Heusler TiCu2In (space group Fm-3m) was studied in HSE, where its computed band gap Eg equals 0.00 eV. Within TM, CaCu2P (space group I-4m2) is found to have a computed band gap Eg of 0.00 eV. RbGaH4 (space group F-43m, cubic) (+1% biaxial (111) strain at constant perpendicular cell length) was studied in HSE, where its computed band gap Eg equals 5.90 eV. Within GW (G0W0 from r²SCAN), SbOCl2Br (space group C2/m, monoclinic) is found to have a computed band gap Eg of 3.11 eV. Within DSH, ordered Mg1.5Zn0.5SiO4 (space group P-3m1, trigonal) is found to have a computed band gap Eg of 8.19 eV. ordered TiTa0.5Nb0.5C2 (space group Pmmm, orthorhombic) was studied in GGA-PBEsol, where its computed band gap Eg equals 0.00 eV. Within HSE, LaGe (space group Pnma, orthorhombic) is found to have a computed band gap Eg of 0.00 eV. In the lab, it shows a band gap of 0 eV (metallic, no gap). Within HSE, ordered HfGe0.25Sn0.75 (space group P-43m, cubic) is found to have a computed band gap Eg of 0.38 eV. MgAl (space group Pmmm) was studied in HSE12, where its computed band gap Eg equals 0.00 eV. In the lab, MgAl (phase not stated) shows a band gap of 0 eV (metallic, no gap). AlBN2 (space group Pmn21, orthorhombic) was studied in GLLB-SC, where its computed band gap Eg equals 6.96 eV. ordered InP0.25As0.5Sb0.25 (space group Pmm2, orthorhombic) was studied in HISS+SOC, where its computed band gap Eg equals 0.45 eV. LaAg2Al2 (space group I4/mmm, tetragonal) (pressure: 1.5 GPa) was studied in HSE, where its computed band gap Eg equals 0.00 eV. ordered Ge0.25Si0.75 (space group R-3, rhombohedral) (+0.5% [0001] uniaxial strain) was studied in GFN1-xTB (tight binding), where its computed band gap Eg equals 0.00 eV. Ag2GaBSSe3 (space group P1, triclinic) (-1% isotropic strain within the (001) plane) was studied in HSE, where its computed band gap Eg equals 2.18 eV. Within AM05, Sc4GaC2Sb (space group P-6m2, hexagonal) is found to have a computed band gap Eg of 0.00 eV. Ba4Zr3PbO12 (space group Im-3m) was studied in r²SCANh, where its computed band gap Eg equals 3.77 eV.